## SrNi<sub>5</sub>P<sub>2</sub> (strontium nickel phosphide) (space group Immm), (100)-oriented surface, 9.1 Å thick film
optPBE-vdW results
remark: doubtful: it includes the strain energy of another functional's geometry
surface energy: 1.23 J/m²

## MgZnSi<sub>2</sub>O<sub>6</sub>(001) surface (space group C2/c), 5.0 Å thick film
r2SCAN+D3(BJ) results
ionization potential: 6.20 eV

## NbIr intermetallic (space group P4/mmm), point defect Gd<sub>Nb</sub>, sublattice concentration 1/16
r²SCAN results
density of states within about 0.4 eV of the Fermi level: 0.773 states/eV per atom
spin polarisation near the Fermi level: 0.00 %
net spin moment of the cell: 7.22 μB
largest spin moment on one atom: 7.059 μB

## LuPO4 (space group I41/a), neutral O vacancy, 24-atom cell
HSE results
calculated widest gap near the Fermi level: 5.469 eV
calculated gap between filled and empty levels: 5.469 eV
lab value: undoped LuPO4 (I41/amd): band gap = 8.27 eV (approximate)

## Ti2CuAl3 (space group P63/mmc)
GGA-PBEsol results
bulk modulus: 126 GPa

## Ca<sub>2</sub>Au<sub>4</sub>AgGa<sub>3</sub> intermetallic (space group P-4m2)
HSE results
remark: doubtful: it includes the strain energy of another functional's geometry
formation energy: -0.49 eV per atom

## Cu<sub>3</sub>NbS<sub>2</sub>Te<sub>2</sub> (space group Cmm2), point defect I<sub>Te</sub>, sublattice concentration 1/8
DD-RSH-CAM results
calculated gap between filled and empty levels: 1.002 eV
net spin moment of the cell: 1 μB
largest spin moment on one atom: 0.517 μB

## CaPt<sub>3</sub>B (calcium platinum boride) (space group P-6m2)
vdW-DF3-opt2 results
density of states within about 0.4 eV of the Fermi level: 0.220 states/eV per atom

## Pd2AgSn (space group Fm-3m), (110) surface, 9.0 Å film
HSE12 results
work function: 4.70 eV

## FeIrGa intermetallic (space group P-62m), neutral point defect v<sub>Fe</sub>, simulation box of 27 atoms
SCAN+rVV10 results
density of states within about 0.4 eV of the Fermi level: 0.452 states/eV per atom
spin polarisation near the Fermi level: -13.32 %
net spin moment of the cell: 27.12 μB
largest spin moment on one atom: 3.212 μB

## Hf<sub>6</sub>Zr<sub>2</sub>N (hafnium zirconium nitride) (space group Fm-3m), point defect Mo<sub>Hf</sub>, sublattice concentration 1/24
HSE results
substitution energy: 1.24 eV

## La<sub>4</sub>Ge<sub>3</sub> (lanthanum germanide) (space group I-43d), point defect Si<sub>Ge</sub>, sublattice concentration 1/12
optB88-vdW results
remark: doubtful: it includes the strain energy of another functional's geometry
substitution energy: 0.39 eV